Calculated properties

The (010) surface of HfTiN2 [Pmmn] (4.4 Å film) was studied in DFT-r2SCAN, where its E_surf equals 1.59 J m-2.